Computed values

rev-vdW-DF2 run on CH3 adsorbed on Si-terminated CoSi2(111) precovered with 2.7 Me-amd per nm², 1.49 nm² cell, Me-amd: N,N'-dimethylacetamidinate (remark: the layer has a lower arrangement that the search missed) finished: shortest C–Si bond length between adsorbate and surface = 1.92 Å, C–H bond distance in the adsorbate = 1.10 Å
rev-vdW-DF2 run on CH₃C(CH₂)CH₃ adsorbed on Si-terminated Mo₃Si(110) with 14.8 × 10¹⁴ atoms/cm² of predeposited Si, 1.35 nm² cell (remark: the surface itself rearranges; the layer rearranges into a higher form than its reference, and a lower one may exist; an adsorbed state may be short-lived; the layer has a lower arrangement that the search missed) finished: shortest C–Si bond length between adsorbate and surface = 1.92 Å, longest C–C bond in the adsorbed species = 1.55 Å
rev-vdW-DF2 run on Ti(CH3)2Cp2 adsorbed on Si-terminated C54-TiSi2(111) precovered with 8.8 Cl per nm², 1.82 nm² cell (remark: the surface itself rearranges; the layer rearranges into a lower form than its reference; may include a further rebuilding of the surface) finished: shortest C–Si bond length between adsorbate and surface = 2.01 Å, length of the longest Ti-C bond within the adsorbed species = 2.65 Å, longest C–C bond in the adsorbed species = 1.43 Å
rev-vdW-DF2 run on CH₃ on the Co/Si-terminated CoSi(100) surface at an initial Si adatom coverage of 13.7 nm⁻², 1.17 nm² cell finished: shortest C–Si bond length between adsorbate and surface = 1.89 Å, C–H bond distance in the adsorbate = 1.10 Å
rev-vdW-DF2 run on CH₂CHCH on Ni-terminated δ-Ni₂Si(100) (b < a < c setting) with 5.7 SiCl nm⁻² preadsorbed, 1.05 nm² cell (remark: the layer rearranges into a higher form than its reference, and a lower one may exist) finished: shortest C–Si bond length between adsorbate and surface = 1.87 Å, shortest C–Ni bond length between adsorbate and surface = 2.03 Å, C–H bond distance in the adsorbate = 1.10 Å, longest C–C bond in the adsorbed species = 1.48 Å